Crystal	Case	Method	Remark	Core-level Al 2p3/2 binding energy (from the vacuum level of the adsorbate-free surface, calibrated to one measured line) [eV]
bare α-Al2O3(0001)	surface Al atom (bonded to 3 O, and to O of the adsorbate; 0.3 Å above the adsorbate-free surface's top heavy atom) beside intact adsorbed iPrOH, coverage 0.73 per nm²	PBEsol ΔSCF on r2SCAN+rVV10 geometries	its calibration, in a metal, may not carry over	78.47